Computed values

Task: estimate the LAK on r²SCAN geometries result for a Ga atom (bonded to 4 O at 1.83 to 1.92 Å) in reduced-density amorphous InGaZnO$_{4}$ (ρ = 5.24 g cm⁻³) (defect-free, melt-quenched sample 6) (remark: such values missed their lab check; a learned potential made the glass; the sign means little, as η is near 1).
Answer: quadrupole interaction constant C_Q of the ⁷¹Ga nucleus 13.2 MHz